Within DFT (r2SCAN), tritin tetraoxide [No. 135] is found to have a rms displacement at 298 K (Sn, c) of 0.091 Å, a rms displacement at 298 K (Sn, perpendicular to c) of 0.103 Å, a rms displacement at 298 K (O, c) of 0.087 Å and a rms displacement at 298 K (O, perpendicular to c) of 0.118 Å.
CaGe4O9 [C2] was studied in DFT (r2SCAN) (remark: without LO-TO splitting), where its top optical phonon equals 904 cm-1.
yttrium tritelluride [No. 63] was studied in PBEsol+SOC, where its plasma energy equals 5.7 eV, its root mean square Fermi speed equals 1.20 ×10⁶ m/s, its coupling weighted logarithmic mean phonon energy equals 12 meV, its coupling weighted root mean square phonon energy equals 13 meV, its lambda times mean square phonon energy equals 58 meV² and its phonon energy below which half of lambda lies equals 12 meV.
europium iridium phosphide (EuIrP) [No. 198] was studied in DFT (r2SCAN) (remark: without LO-TO splitting), where its top optical phonon equals 424 cm-1.
Free holes in spinel CuInSnS4 [No. 74] was studied in r²SCAN+SOC (remark: The undoped crystal's own electrons and holes change the coefficient by 10 μV/K or more up to 10¹⁸ per cm³ at 600 K and up to 10¹⁹ at 900 K, and the second set's often at heavier doping and lower temperature too. Those values, of which some even have their sign reversed, hang on the gap, and on giving electrons and holes the same relaxation time. r2SCAN usually makes a gap too narrow. HSE06 gives these bands a gap of 1.32 eV), where its highest power factor over relaxation time (300 K) equals 38 ×10¹⁰ W/(m K² s), its highest power factor over relaxation time (600 K) equals 49 ×10¹⁰ W/(m K² s) and its highest power factor over relaxation time (900 K) equals 52 ×10¹⁰ W/(m K² s).
SrCr2(P2O7)2 [No. 2] was studied in r²SCAN+U and HSE06, where its electronic permittivity equals 2.94, its ionic permittivity equals 5.47, its refractive index equals 1.72, its birefringence equals 0.039, its reflectance below the gap equals 0.069 and its electronic polarisability equals 23.5 Å³ per formula unit.
Within r²SCAN+rVV10, KAs4O6Br [P6/mmm] is found to have a rms displacement along one axis at 0 K (K) of 0.072 Å, a rms displacement along one axis at 0 K (As) of 0.042 Å, a rms displacement along one axis at 0 K (O) of 0.064 Å and a rms displacement along one axis at 0 K (Br) of 0.059 Å.
Within r²SCAN+SOC, free holes in Ag2HgSnTe2Se2 [No. 42] (remark: The undoped crystal's own electrons and holes change the coefficient by 10 μV/K or more up to 10¹⁹ per cm³ at 300 K, up to 10²⁰ at 600 K and up to 10²⁰ at 900 K, and the second set's often at heavier doping and lower temperature too. Those values, of which some even have their sign reversed, hang on the overlap, and on giving electrons and holes the same relaxation time. r2SCAN can close a real gap. HSE06 gives these bands a gap of 0.12 eV) is found to have a Seebeck coefficient at 600 K (doping 1e+18 per cm³) of -32 μV/K, a Seebeck coefficient at 600 K (doping 1e+19 per cm³) of 7 μV/K, a Seebeck coefficient at 600 K (doping 1e+20 per cm³) of 160 μV/K and a Seebeck coefficient at 600 K (doping 1e+21 per cm³) of 92 μV/K.
Within DFT (r2SCAN), Pb2Ge(SeO3)4 [No. 14] (T/K = 600) is found to have a median free path (heat carriers) of 12 nm, a median speed (heat carriers) of 1.8 km/s and a median lifetime (heat carriers) of 5.6 ps.
silver palladium gold fluoride (AgPdAuF6) [No. 102] was studied in r²SCAN+SOC (remark: The undoped crystal's own electrons and holes change the coefficient by 10 μV/K or more up to 10¹⁸ per cm³ at 300 K, up to 10²⁰ at 600 K and up to 10²¹ at 900 K, and the second set's often at heavier doping and lower temperature too. Those values, of which some even have their sign reversed, hang on the gap, and on giving electrons and holes the same relaxation time. r2SCAN usually makes a gap too narrow. HSE06 gives these bands a gap of 1.04 eV; The holes are so heavy that they may hop rather than move in bands, which the calculation assumes), where its undoped Seebeck coefficient (300 K) equals -539 μV/K, its undoped Seebeck coefficient (600 K) equals -350 μV/K and its undoped Seebeck coefficient (900 K) equals -268 μV/K.
Free holes in norsethite barium magnesium carbonate [No. 166] was studied in HSE06+SOC, where its Seebeck coefficient at 900 K (doping 1e+18 per cm³) equals 741 μV/K, its Seebeck coefficient at 900 K (doping 1e+19 per cm³) equals 543 μV/K, its Seebeck coefficient at 900 K (doping 1e+20 per cm³) equals 346 μV/K and its Seebeck coefficient at 900 K (doping 1e+21 per cm³) equals 162 μV/K.
bismuth monotelluride [No. 164] was studied in r²SCAN+rVV10, where its percent change of axes for 1 percent of volume (a) equals 0.17 and its percent change of axes for 1 percent of volume (c) equals 0.66.